With r2SCAN+rVV10, we obtain for the (112) surface of Fe3Ge (I4/mmm) a specific surface energy of 1.92 J m-2.

With r2SCAN+rVV10, we obtain for Al₄As₂Se₃ (I4₁/amd) a calculated minimum vertical gap between the valence and conduction bands of 1.06 eV.

With r2SCAN+rVV10, we obtain for SnGaInGe₂Te (Pmma) a cell volume per atom of 29.0 Å^3/atom.

Calculations on HgGeBr₃ (P1̄) (spin polarization neglected) with r2SCAN+rVV10 yield a formation enthalpy of -0.52 eV per atom.

Calculations on TiY₄F₁₆ (P2₁) with r2SCAN+rVV10 yield a cell volume per atom of 12.9 Å^3/atom.

Calculations on Mn₂BaN₂ (P2₁/m) with r2SCAN meta-GGA yield a cell volume per atom of 15.3 Å^3/atom.

Calculations on Ag₂CuO₄Se (P2₁/m) with r2SCAN+rVV10 yield a cell volume per atom of 13.7 Å^3/atom.

With r2SCAN+rVV10, we obtain for PdNi₂Fe₂As₄ (P2₁/m) a cell volume per atom of 14.5 Å^3/atom.

With r2SCAN+rVV10, we obtain for Zr₃Cr₄Se₁₂ (P3̄m1) a cell volume per atom of 22.9 Å^3/atom.

Calculations on CuAl3As2Se2 (P-4m2) with r2SCAN meta-GGA yield a magnetic moment per atom of 0.00 μ_B/atom.

With r2SCAN meta-GGA, we obtain for Ni₈Sc₅Y₃ (Pm3̄m) a density of 5.89 g cm⁻³, a cohesive energy of the solid of 4.74 eV per atom and a Fermi-level density of states of 0.639 per eV per atom.

With r2SCAN meta-GGA, we obtain for Nb₅Os₃K₈O₂₄ (I4/mmm) a formation enthalpy of -2.29 eV per atom.